formula & space group & system & theory & remark & result \\
\hline
am-InGaZnO$_{4}$ & - & O atom (neighbours Ga at 1.95 Å (which has 5 O), Zn at 2.06 Å (4 O), In at 2.12 Å (5 O), In at 2.29 Å (5 O); 1.58 Å from the defect) at an O vacancy (charge +2; the missing O was bonded to 1 In, 1 Ga and 2 Zn; nearest metals Ga at 2.0 Å, Zn at 2.1 Å, Zn at 2.2 Å, In at 2.4 Å and Ga at 3.5 Å) & HSE06 ΔSCF on r2SCAN geometries & not checked against measurements; a learned potential made the glass; without the cell's charged background, about 0.2 eV higher per unit of positive charge & core-electron binding energy shift ΔCEBE of O 1s from the O mean in the defect-free film 0.60 eV \\
bixbyite In$_{2}$O$_{3}$ & No. 206 & $\mathrm{O_{i}}$–$\mathrm{O_{i}}$ pair, defect charge of -2 & r2SCAN & such values missed their lab check & O 1s initial-state CLS (binding-energy scale, perfect-crystal reference) of one atom at a distance of 3.5 Å from the defect centre -0.91 eV; O 1s initial-state CLS (binding-energy scale, perfect-crystal reference) of one atom at a distance of 4.1 Å from the defect centre -1.26 eV; O 1s initial-state CLS (binding-energy scale, perfect-crystal reference) of one atom at a distance of 4.3 Å from the defect centre -0.55 eV; O 1s initial-state CLS (binding-energy scale, perfect-crystal reference) of one atom at a distance of 4.6 Å from the defect centre -1.26 eV \\